DFT results

(0001) surface of β-Si₃N₄ covered by 6.0 NH₂ and 6.0 NH per nm², reaction N-AlCl2* + NH3 → N-AlCl(NH2)* + HCl (co-reactant's ligand exchange; following N-H* + AlCl3 → N-AlCl2* + HCl; the grafted Al is bonded to one N and two NH2 of the surface), periodic surface cell, 1.50 nm²
functional: ωB97M-V//r2SCAN+rVV10
remark: r2SCAN+rVV10 missed its lab check on barriers
ΔE‡ (from an intermediate): 0.80 eV
transition-state energy relative to the separated reactants: 0.35 eV
reverse activation energy from an intermediate: 0.80 eV
Ea,overall incl. desorption (largest energy increase from any state to a later one): 1.72 eV

bare TiN(100), reaction acetone → C3H5O* + H* (by C-H scission, on the surface's metal atoms), 1.16 nm² cell
functional: r2SCAN+rVV10
remark: this method missed its lab check on barriers
ETS − EIS, with the adsorbed state as initial state (IS): 1.15 eV
transition-state energy relative to the separated reactants: -0.17 eV

H-passivated Si₀.₅Ge₀.₅(001)-(2×1) strained to the Si lattice constant (−2.0%), reaction H* + H* → H2(g) (recombinative desorption) at the two atoms of one dimer (Si-H and Ge-H), periodic surface cell, 2.36 nm²
functional: r2SCAN+rVV10
remark: this method missed its lab check on barriers; a higher saddle may lie on the way; one random arrangement of the alloy; other bonds change too; the surface rearranged as it relaxed
energy barrier: 2.24 eV
activation energy of the reverse reaction starting from the adsorbed products: 0.52 eV

hydroxylated α-Al₂O₃(0001) with 15.3 bridging OH/nm², reaction O-H* + O-WCl4* → (O)2WCl3* + HCl (later ligand exchange; following O-H* + WCl5 → O-WCl4* + HCl; the grafted W is bonded to one O of the surface), periodic surface cell, 1.37 nm²
functional: HSE06-D3(BJ)//r2SCAN+rVV10
remark: r2SCAN+rVV10 missed its lab check on barriers
energy barrier: 0.74 eV
activation energy of the reverse reaction starting from the adsorbed products: 0.56 eV

α-cristobalite SiO₂(101) with 4.9 single Si-OH groups per nm², reaction Hf-O-H* + SiH(NMe2)3 → Hf-O-SiH(NMe2)2* + HNMe2 (next cycle's ligand exchange; following O-H* + HfCl4 → O-HfCl3* + HCl and then O-HfCl3* + H2O → O-HfCl2(OH)* + HCl and then O-HfCl2(OH)* + H2O → O-HfCl(OH)2* + HCl and then O-HfCl(OH)2* + H2O → O-Hf(OH)3* + HCl; the grafted Hf is bonded to one O and one OH of the surface), periodic surface cell, 1.63 nm²
functional: rev-vdW-DF2//r2SCAN+rVV10
remark: r2SCAN+rVV10 missed its lab check on barriers
surface reaction barrier from the adsorbed reactant, E_act: 0.61 eV
transition-state energy relative to the separated reactants: -0.42 eV
activation energy of the reverse reaction starting from the adsorbed products: 1.12 eV
Ea,overall incl. desorption (largest energy increase from any state to a later one): 0.61 eV

amorphous Al₂SiO₅ network, reaction Si-O + H2O → Si-OH + H-O of one molecule with one Si-O bond, site selected as typical, Si–O distance 1.61 Å, first shell of 4 O for the attacked Si and 2 Si for the leaving O, Si–O–Si = 144°
functional: r2SCAN+rVV10
remark: barely checked against measurements; a learned potential made the glass; other bonds change too; probably about 0.2 eV too low, to judge by coupled cluster on molecules; the search is unsure in glasses with a metal; the highest of 2 saddles; includes the molecule's move from another atom, where it may react more easily; a higher saddle may lie on the way
activation barrier ΔE‡ referenced to the molecule's most stable precursor state at the bond: 2.64 eV

otherwise uncovered silicon (001) surface with 2×1 periodicity, reaction SiHCl* → SiCl* + H* (decomposition of an adsorbed fragment; the group's H moves to a surface Si atom that is bonded to its site) bridging neighbouring atoms of two dimers in one row (Si and Si), periodic surface cell, 2.36 nm²
functional: HSE06-D3(BJ)//r2SCAN+rVV10
remark: r2SCAN+rVV10 missed its lab check on barriers; a spin crossing wasn't calculated; a state with two lone dangling bonds may have a lower, spin-polarized form
energy barrier: 0.96 eV

GaAs(110), with one OH on each top Ga and one H on each top As, etch step *Ga + *AsH2 + HF(g) → *Ga-F + AsH3(g) (HF turning AsH2 into AsH3; once the site has reacted with 1 HF), 1.35 nm^2 surface supercell
functional: RPBE//r2SCAN+rVV10
remark: not checked against measurements; a higher saddle may lie on the way; a lower path may exist; a surface atom is also pulled from its site; the saddle covers only a later part of the step; the surface is metastable, as it has a lower form
forward activation barrier starting from the adsorbed reactant: 1.34 eV
transition-state energy relative to the separated reactants: 0.79 eV

native copper oxide modeled as Cu₂O(100) with 5.6 bridging OH nm⁻², reaction O-H* + Hf(MeCp)2Me(OMe) → O-Hf(MeCp)2(OMe)* + CH4 (Hf(MeCp)2Me(OMe) = methoxo(methyl)bis(methylcyclopentadienyl)hafnium), simulation cell cross-section 1.43 nm²
functional: HSE06-D3(BJ)//r2SCAN+rVV10
remark: r2SCAN+rVV10 missed its lab check on barriers
ETS − EIS, with the adsorbed state as initial state (IS): 0.96 eV
transition-state energy relative to the separated reactants: -0.37 eV

OH-functionalized 4H-SiC(0001) with one group on each top-layer Si atom, reaction Ru(tmm)(CO)3 → Ru(tmm)(CO)2* + CO (Ru(tmm)(CO)3 = tricarbonyl(trimethylenemethane)ruthenium), simulation cell cross-section 0.98 nm²
functional: optB88-vdW//r2SCAN+rVV10
remark: r2SCAN+rVV10 missed its lab check on barriers; a higher saddle may lie on the way; on the hexagonally stacked one of this polytype's two terraces
ETS − EIS, with the adsorbed state as initial state (IS): 1.75 eV
transition-state energy relative to the separated reactants: 1.16 eV

H/Ge(111) at a coverage of one H on every top-layer Ge atom, etch step (*Ge)3GeH + HBr(g) → (*Ge)2GeHBr + *GeH (HBr breaking the Ge-Ge back bond), supercell cross-section 1.25 nm²
functional: r2SCAN+rVV10
remark: this method missed its lab check on barriers
E(TS) − E(adsorbed reactants): 1.57 eV
transition-state energy relative to the separated reactants: 1.42 eV
reverse barrier: 1.22 eV
overall reaction barrier, taken as the greatest climb from any state to one after it: 1.57 eV

amorphous HfO₂ with 6.7×10¹⁴ F atoms/cm², etch step *HfF4 + *O + HF(g) + HF(g) → *HfF4-F + *O-H + HF(g) (HF splitting its H-F bond over HfF4 and O, with a second HF as the proton's relay), reactant-state bonds at one Hf centre: r(Hf–O) = 1.96/2.03/2.03 Å, r(Hf–F) = 2.16/2.18/2.25/2.43 Å, cell area = 1.19 nm²
functional: ωB97M-V//r2SCAN+rVV10
remark: not checked against measurements; a barrierless path may exist; a higher saddle may lie on the way; one patch of a glass that a learned potential made; one site of one small amorphous model; the saddle covers only a later part of the step; the saddle may be that of another motion; the surface is metastable, as it has a lower form
ETS − EIS: 0.54 eV
transition-state energy relative to the separated reactants: -1.64 eV

(100) surface of copper carrying 3.9 Cl per nm² on the terrace, etch step *CuCl + *Cl → CuCl2(g) (the Cu is an adatom, and takes Cl from the terrace), 1.01 nm^2 surface supercell
functional: RPBE//r2SCAN+rVV10
remark: not checked against measurements; a higher saddle may lie on the way
reaction barrier: 0.08 eV
Ea,rev (from the adsorbed products): 0.36 eV

clean (0001) surface of ruthenium, reaction Ru(EtCp)(dmpd) → C14H19Ru* + H* (by C-H scission; Ru(EtCp)(dmpd) = (2,4-dimethylpentadienyl)(ethylcyclopentadienyl)ruthenium), simulation cell cross-section 1.01 nm²
functional: r2SCAN+rVV10
remark: this method missed its lab check on barriers; a lower path may exist; crowded by its periodic images; the adsorbed molecule has a nearly broken bond
ETS − EIS, with the adsorbed state as initial state (IS): 1.58 eV

W(110) with 3.5 Cl per nm² on its terrace, etch step *WOCl2 + *Cl → WOCl3(g) (the W is an adatom, and takes Cl from the terrace), 1.13 nm² cell
functional: rev-vdW-DF2//r2SCAN+rVV10
remark: not checked against measurements; a higher saddle may lie on the way
reaction barrier: 0.54 eV

borophosphosilicate glass with three B and two P to 14 Si (modelled as Si28B6P4O75), reaction P-O + NH3 → P-NH2 + H-O of one molecule with one P-O bond, at one 1.57 Å bond picked as typical, with the attacked P bonded to 4 O, and the leaving O to 1 P and 1 Si at an angle of 138° to the bond
functional: r2SCAN+rVV10
remark: barely checked against measurements; the glass is a bond-switching model; other bonds change too; probably about 0.2 eV too low, to judge by coupled cluster on molecules; the highest of 2 saddles; the H passes by way of another atom; includes the molecule's move from another atom, where it may react more easily; a higher saddle may lie on the way
activation barrier ΔE‡ referenced to the molecule's most stable precursor state at the bond: 1.87 eV

amorphous AlN, reaction Al-N + NH3 → Al-NH2 + H-N of one molecule with one Al-N bond, at one 1.86 Å bond picked for a low product, with the attacked Al bonded to 4 N, and the leaving N to 4 Al at angles of 94°, 101° and 139° to the bond
functional: PBE0-D3(BJ) on r2SCAN+rVV10 geometries
remark: barely checked against measurements; a learned potential made the glass; other bonds change too; probably about 0.2 eV too low, to judge by coupled cluster on molecules; the search is unsure in glasses with a metal; next to no barrier is left with zero-point energy; the attacked bond doesn't fully break
activation barrier ΔE‡ referenced to the molecule's most stable precursor state at the bond: 0.14 eV

RuAl(110) at a terrace F density of 4.0 per nm², etch step *AlF2 + *F → AlF3(g) (the Al is an adatom, and takes F from the terrace), 1.00 nm^2 surface supercell
functional: r2SCAN+rVV10
remark: not checked against measurements; r2SCAN+rVV10's magnetism here may be an artefact
reaction barrier: 0.48 eV
Ea,rev (from the adsorbed products): 0.57 eV
Ea,overall (largest rise from any state to a later one, incl. desorption): 1.79 eV

fluorinated anatase TiO₂(101) (10.3 F nm⁻²), ligand transfer F* + TiCl4 → Cl* + TiFCl3, which hands Cl to a top Ti atom (originally bonded to 4 O and 2 F), 1.16 nm^2 surface supercell
functional: ωB97M-V//r2SCAN+rVV10
remark: r2SCAN+rVV10 missed its lab check on barriers; a lower path may exist
forward activation barrier starting from the adsorbed reactant: 0.85 eV
transition-state energy relative to the separated reactants: 0.45 eV
Ea,rev (from the adsorbed products): 0.85 eV
Ea,overall (largest rise from any state to a later one, incl. desorption): 0.85 eV

LiF(100), ligand transfer F* + HCl → Cl* + HF, which hands Cl to a top Li atom (originally bonded to 5 F), 1.18 nm² cell
functional: ωB97M-V//r2SCAN+rVV10
remark: r2SCAN+rVV10 missed its lab check on barriers; a lower path may exist
forward activation barrier starting from the adsorbed reactant: 0.84 eV
transition-state energy relative to the separated reactants: 0.59 eV
Ea,rev (from the adsorbed products): 0.69 eV

hydroxylated monoclinic ZrO₂(001) surface with a bridging OH density of 7.5 nm⁻², reaction O-H* + O-Hf(C5H5)(NMe2)2* → (O)2Hf(C5H5)(NMe2)* + HNMe2 (later ligand exchange; following O-H* + HfCp(NMe2)3 → O-Hf(C5H5)(NMe2)2* + HNMe2; the grafted Hf is bonded to two O and one OH of the surface), periodic surface cell, 1.07 nm²
functional: ωB97M-V//r2SCAN+rVV10
remark: r2SCAN+rVV10 missed its lab check on barriers
energy barrier: 0.53 eV
activation energy of the reverse reaction starting from the adsorbed products: 0.52 eV
Ea,overall incl. desorption (largest energy increase from any state to a later one): 1.06 eV

amorphous Ta₂O₅ surface with an OH density of 4.7 nm⁻², reaction HfCp(OMe)3 → Hf(C5H5)(OMe)2* + OMe* (HfCp(OMe)3 = (cyclopentadienyl)trimethoxohafnium), simulation cell cross-section 1.27 nm²
functional: r2SCAN+rVV10
remark: this method missed its lab check on barriers; crowded by its periodic images; includes a rearrangement of the surface; one patch of a glass that a learned potential made; the saddle may be that of another motion; the slab has a lower form
ETS − EIS, with the adsorbed state as initial state (IS): 0.73 eV